{"compound": "Sn7Ge4Si", "space_group": "P3m1", "system": "neutral Ge interstitial, 36-atom cell", "method": "DFT (r2SCAN)", "maximum change in position of a host atom [Å]": 2.241}
{"compound": "tetragonal LiHg₂AlSe₄", "space_group": "I-4", "system": "neutral Al self-interstitial (Alᵢ), supercell of 40 atoms", "method": "DFT (r2SCAN)", "maximum change in position of a host atom [Å]": 0.918}
{"compound": "monoclinic Y₆Bi₂Sb₃Te", "space_group": "C2/m", "system": "neutral Sb self-interstitial (Sbᵢ), supercell of 36 atoms", "method": "DFT (r2SCAN)", "maximum change in position of a host atom [Å]": 1.184}
{"compound": "tetragonal Sr₂AgCu₃P₄", "space_group": "P-4m2", "system": "neutral Ag self-interstitial (Agᵢ), supercell of 30 atoms", "method": "DFT (r2SCAN)", "maximum change in position of a host atom [Å]": 2.545}
{"compound": "triclinic SrPt₄ZnSb", "space_group": "P-1", "system": "neutral Pt self-interstitial (Ptᵢ), supercell of 42 atoms", "method": "DFT (r2SCAN)", "maximum change in position of a host atom [Å]": 1.277}
{"compound": "CsCl-type YbIn", "system": "neutral interstitial He atom (Heᵢ), supercell of 32 atoms", "method": "DFT (r2SCAN)", "maximum change in position of a host atom [Å]": 0.162}
{"compound": "tetragonal CsCu₄S₃", "space_group": "P4/mmm", "system": "neutral interstitial O atom (Oᵢ), supercell of 32 atoms", "method": "DFT (r2SCAN)", "maximum change in position of a host atom [Å]": 0.245}
{"compound": "tetragonal MnFeCoNi", "space_group": "I-4m2", "system": "neutral interstitial C atom (Cᵢ), supercell of 32 atoms", "method": "DFT (PBEsol)", "maximum change in position of a host atom [Å]": 0.150}
{"compound": "YScIn2N4", "space_group": "C2/m", "system": "neutral Cu interstitial, 32-atom cell", "method": "DFT (r2SCAN)", "maximum change in position of a host atom [Å]": 0.505}
{"compound": "hexagonal BaCdOPo", "space_group": "P6₃mc", "system": "neutral Ba self-interstitial (Baᵢ), supercell of 32 atoms", "method": "DFT (r2SCAN)", "maximum change in position of a host atom [Å]": 0.346}
{"compound": "CaPt3P", "space_group": "C2/m", "system": "neutral Pt vacancy (12-fold site), 30-atom cell", "method": "DFT (r2SCAN)", "maximum change in position of a host atom [Å]": 0.104}
{"compound": "monoclinic ordered SrPtGa₀.₅Al₀.₅", "space_group": "C2/c", "system": "neutral Al self-interstitial (Alᵢ), supercell of 24 atoms", "method": "DFT (PBEsol)", "maximum change in position of a host atom [Å]": 0.546}
{"compound": "monoclinic ordered In₀.₃₇₅Ga₀.₅Al₀.₁₂₅Sb", "space_group": "Pm", "system": "neutral In self-interstitial (Inᵢ), supercell of 32 atoms", "method": "DFT (r2SCAN)", "maximum change in position of a host atom [Å]": 2.850}
{"compound": "trigonal GaBPSb", "space_group": "P3m1", "system": "neutral Ga self-interstitial (Gaᵢ), supercell of 36 atoms", "method": "DFT (r2SCAN)", "maximum change in position of a host atom [Å]": 0.188}
{"compound": "trigonal Cs₂NaVI₆", "space_group": "P-3m1", "system": "neutral interstitial Ar atom (Arᵢ), supercell of 30 atoms", "method": "DFT (r2SCAN)", "maximum change in position of a host atom [Å]": 0.337}
{"compound": "AcGaF6", "space_group": "R-3m", "system": "neutral O interstitial, 24-atom cell", "method": "hybrid DFT (HSE06)", "maximum change in position of a host atom [Å]": 0.409}
{"compound": "rhombohedral LiSc₂BiO₆", "space_group": "R3", "system": "neutral interstitial Cu atom (Cuᵢ), supercell of 40 atoms", "method": "hybrid DFT (HSE06)", "maximum change in position of a host atom [Å]": 0.779}
{"compound": "monoclinic Rb₂Mn₃S₄", "space_group": "C2/m", "system": "neutral Rb self-interstitial (Rbᵢ), supercell of 36 atoms", "method": "DFT (PBEsol)", "remark": "not the ground state", "maximum change in position of a host atom [Å]": 0.710}
{"compound": "trigonal Y₂RhGa₆", "space_group": "P-3", "system": "neutral interstitial N atom (Nᵢ), supercell of 27 atoms", "method": "DFT (r2SCAN)", "maximum change in position of a host atom [Å]": 0.373}
{"compound": "tetragonal Ge₄Si₃", "space_group": "I-4m2", "system": "neutral interstitial H atom (Hᵢ), supercell of 28 atoms", "method": "DFT (r2SCAN)", "maximum change in position of a host atom [Å]": 0.478}
{"compound": "trigonal ordered In₀.₈₇₅Al₀.₁₂₅As₀.₃₇₅Sb₀.₆₂₅", "space_group": "P3m1", "system": "neutral Al self-interstitial (Alᵢ), supercell of 48 atoms", "method": "DFT (r2SCAN)", "maximum change in position of a host atom [Å]": 0.337}
{"compound": "rhombohedral Y₅CN₄", "space_group": "R-3m", "system": "neutral C self-interstitial (Cᵢ), supercell of 30 atoms", "method": "DFT (r2SCAN)", "maximum change in position of a host atom [Å]": 0.409}
{"compound": "rhombohedral ordered Sn₁.₅Ge₀.₅SiN₄", "space_group": "R3m", "system": "neutral N monovacancy (VN) (next to 1 Ge), supercell of 28 atoms", "method": "DFT (r2SCAN)", "maximum change in position of a host atom [Å]": 0.103}
{"compound": "tetragonal ZrTaV₂Ge₂", "space_group": "P4mm", "system": "neutral Zr self-interstitial (Zrᵢ), supercell of 24 atoms", "method": "DFT (r2SCAN)", "maximum change in position of a host atom [Å]": 0.771}
{"compound": "hexagonal Ru₃Co", "space_group": "P-6m2", "system": "neutral interstitial C atom (Cᵢ), supercell of 36 atoms", "method": "DFT (r2SCAN)", "maximum change in position of a host atom [Å]": 0.180}
{"compound": "tetragonal Zr₄AlAs", "space_group": "P4/mcc", "system": "neutral interstitial N atom (Nᵢ), supercell of 24 atoms", "method": "DFT (r2SCAN)", "maximum change in position of a host atom [Å]": 0.080}
{"compound": "monoclinic ordered In₀.₈Ga₀.₂As₀.₆Sb₀.₄", "space_group": "Cm", "system": "neutral As self-interstitial (Asᵢ), supercell of 30 atoms", "method": "DFT (r2SCAN)", "maximum change in position of a host atom [Å]": 1.132}
{"compound": "orthorhombic TiAl₅", "space_group": "Cmmm", "system": "neutral interstitial H atom (Hᵢ), supercell of 36 atoms", "method": "DFT (r2SCAN)", "maximum change in position of a host atom [Å]": 0.071}
{"compound": "monoclinic BaMg₄In₈", "space_group": "C2/m", "system": "neutral interstitial N atom (Nᵢ), supercell of 26 atoms", "method": "DFT (PBEsol)", "maximum change in position of a host atom [Å]": 0.506}
{"compound": "CaTi2Ga4", "space_group": "I4/mmm", "system": "neutral Ga interstitial, 28-atom cell", "method": "DFT (r2SCAN)", "maximum change in position of a host atom [Å]": 0.927}
{"compound": "triclinic Ga₄Al₂PAs₅", "space_group": "P1", "system": "neutral Al self-interstitial (Alᵢ), supercell of 24 atoms", "method": "DFT (r2SCAN)", "maximum change in position of a host atom [Å]": 2.457}
{"compound": "trigonal GeSiC", "space_group": "P-3m1", "system": "neutral C monovacancy (VC), supercell of 24 atoms", "method": "DFT (r2SCAN)", "maximum change in position of a host atom [Å]": 0.168}